Compound  Space group  System  Method  Remark  Result
the gas-phase reaction ZrCl4 + H2S → ZrCl3(SH) + HCl  -  -  CCSD(T)//PBE0-D3(BJ)  not checked against measurements; the barrier from the reactants' complex may be much higher  ΔH‡ (298 K), one step, relative to separated reactants 65.7 kJ/mol
monoclinic hafnium dioxide  -  (N_i + H_i) complex, net spin 1 μB at charge -1 and 0 μB at charge -2, in a metastable form at charge -2  DD-r2SCAN  one charge is never the lowest (negative U); the same atoms are lower as another defect  ΔQ (-1/-2) 3.87 amu^½ Å; maximum atomic displacement between charge states -1 and -2 0.29 Å
N on Se's site beside N on Se's site in the same plane in free-standing monolayer 2H-WSe2  -  -  HSE  a lower bound, as the guest's own compounds aren't counted; not checked against measurements  formation energy at q = 0 under tungsten-rich conditions with N2 gas as the nitrogen source 1.02 eV; formation energy at q = 0 under selenium-rich conditions with N2 gas as the nitrogen source 2.97 eV
amorphous ternary oxide containing indium and gallium in a mole ratio of 2 to 1  -  In atom (neighbours O at 2.02, 2.03, 2.11, 2.36 and 2.51 Å; nearest metal Ga at 3.18 Å; 2.6 Å from the defect) at an O vacancy (charge +1; the missing O was bonded to 1 In and 2 Ga; nearest metals Ga at 2.1 Å, Ga at 2.5 Å, In at 2.6 Å, In at 3.3 Å and Ga at 3.3 Å)  r²SCAN  not checked against measurements; a learned potential made the glass; it may ionize in a larger cell; this method's Ga and In couplings were 30 to 70% too small in two measured radicals; the isotropic part lacks core polarization; this form is never the stable one in HSE06  isotropic hyperfine interaction with the indium-115 nucleus 194 MHz; ¹¹⁵In A-tensor principal value (smallest by absolute value) 192 MHz; principal value of A(¹¹⁵In) with the second-largest magnitude 192 MHz; strongest principal hyperfine coupling to the indium-115 nucleus 198 MHz
tetragonal germanium oxide  -  Ta_Ge center, in the growth that favours it most, with chemical potentials relative to the elements of -4 eV for Ta and 0 eV for Ge  r2SCAN with HSE06 band edges + a polaron self-interaction correction  not checked against measurements  defect formation energy of the 0 charge state for E_F at the valence band edge 1.36 eV
clean Ge(001)-2×1  -  reaction BH3(g) → BH2* + H* (dissociative adsorption; BH2 goes to the B atom and H to the Ge atom) at the two atoms of one dimer (bare Ge and bare B), 2.56 nm² cell  RPBE//r2SCAN+rVV10  not checked against measurements  adsorption energy before reaction (negative if bound) -1.58 eV; energy of reaction, from isolated reactants to product -1.07 eV
InGaZnO4 in a low-density amorphous state at 5.53 g/cm³  -  O atom (bonded to 2 In and 2 Zn; 3.40 Å from the defect) at an O vacancy holding two H (charge +2; as one H on metal and a hydroxyl; the missing O was bonded to 3 In and 1 Ga; nearest metals Ga at 1.9 Å, In at 2.3 Å, In at 2.4 Å, In at 2.6 Å and In at 3.5 Å)  r²SCAN  not checked against measurements; a learned potential made the glass; includes a lasting rearrangement of the glass; without the cell's charged background, about 0.2 eV higher per unit of positive charge; with the core hole its sign may differ  initial-state O 1s core-level binding energy shift relative to the O average in the defect-free film -0.17 eV; defect-induced initial-state shift in the O 1s binding energy of the same atom 0.17 eV
Mo(110) slab with a p(2×1) array of O adatoms in threefold-coordinated hollows (½ monolayer)  -  surface O atom (bonded to 3 Mo, and to Si of the adsorbate; 0.3 Å above the adsorbate-free surface's top heavy atom) beside reacted SiF4 (split into F3Si (on O) and F (on Mo)), coverage 0.89 per nm²  r2SCAN ΔSCF on r2SCAN+rVV10 geometries  its lab check passed, but had no case like this; other products may be lower  O 1s XPS peak position on a Fermi-referenced binding-energy scale calibrated with one measured line 532.04 eV
elemental ruthenium  P63/mmc  in uniaxial strain normal to (10-10), lateral lattice held  r²SCAN  -  E_strain at tensile strain ε = 1.2% 3.4 meV atom⁻¹; E_strain at tensile strain ε = 3% 20.7 meV atom⁻¹; E_strain at tensile strain ε = 6% 77.4 meV atom⁻¹; E_strain at tensile strain ε = 9% 161.0 meV atom⁻¹; E_strain at tensile strain ε = 12% 263.8 meV atom⁻¹
unsupported 8-cation-layer (110) slab cleaved from ferroelectric o-Hf0.5Zr0.5O2 (Pca21)  -  polar axis c, Hf and Zr in alternate planes, with 1 NH3 taken up on each face per 37 Å² cell  r2SCAN+rVV10  the same calculation in HSE06 missed its lab check; sensitive to the arrangement of H; the k-mesh can miss a band edge  depth of the bulk valence band maximum below the average of the two surface vacuum levels 6.20 eV
Si–Ge bond cleavage in Si(GeH3)(OH)2-GeH3 (a cluster model of SiGe) by HF2⁻ in aqueous solution  -  3 further explicit waters, etchant at 1 mol/L, associative path  PBE0-D3(BJ)/SMD//B3LYP-D4  this method missed its lab check; ωB97M-V's barriers for Ge and SiGe are far above those from measured etch rates  ΔG‡(25 °C, largest rise from reactants or any earlier minimum) 56.3 kJ/mol; log₁₀(k_TST/s⁻¹) per bond (25 °C, [etchant] = 1 M) 2.9
(0001)-oriented wurtzite Al0.86Sc0.14N between shorted (111)-oriented platinum electrodes  -  8 cation planes thick, ordered alloy with zigzag chains of the rarer cation, fcc Pt strained to fit the film, abrupt single-domain model  LDA on r2SCAN+rVV10 geometries  the same calculation in HSE06 missed its lab check  n-type Schottky barrier with polarisation pointing away from the interface 2.07 eV; electron Schottky barrier height with polarization pointing toward the interface 2.25 eV; Schottky barrier for holes Φ_Bp (P away from the contact) 1.32 eV; Φ_p (P pointing toward the interface) 1.13 eV
FE PbTiO3 (tetragonal, P4mm, (001) orientation) between the Co-terminated faces of two CoAl(001) electrodes shorted together  -  17 cation planes thick, ending in TiO2, CsCl-type CoAl strained to fit the film, abrupt single-domain model, planes counted from the interface that the polarization points away from  r2SCAN+rVV10  not checked against measurements  polar cation–anion offset (out of plane, cation plane no. 1) 0.28 Å; polar cation–anion offset (out of plane, cation plane no. 2) 0.33 Å; polar cation–anion offset (out of plane, cation plane no. 3) 0.28 Å; polar cation–anion offset (out of plane, cation plane no. 4) 0.35 Å; polar cation–anion offset (out of plane, cation plane no. 5) 0.27 Å; polar cation–anion offset (out of plane, cation plane no. 6) 0.35 Å
the gas-phase reaction AlEt2Cl + HF → AlEtFCl + C2H6  -  -  ωB97M-V//PBE0-D3(BJ) in PySCF  -  ΔH_298K for the reaction -188.5 kJ/mol
zinc-blende carborundum  -  N_i center, 3C polytype, charge 0, spin 1/2, about C2v symmetry, nucleus: Si with 4 C at 1.88 to 1.89 Å, 3.1 Å from the atom with the most spin, mean of 2 alike  PBEsol on HSE06 geometries  the isotropic part lacks core polarization  A_iso(²⁹Si) -7.07 MHz; anisotropic part b of the silicon-29 hyperfine interaction (where A∥ = a + 2b) -0.54 MHz
Ru(EtCp)2 adsorbed on amorphous Al2O3 with 7.2 OH per nm²  -  coverage 0.45 per nm², intact  r2SCAN+rVV10  one small patch, and a learned potential made the glass; the surface is metastable, as it has a lower form  E_def,surf 0.05 eV; adsorbate strain energy (distortion/interaction analysis) 0.06 eV; interaction energy of the strained adsorbate and surface in the distortion/interaction analysis -1.21 eV; change in nonlocal dispersion energy on adsorption -0.62 eV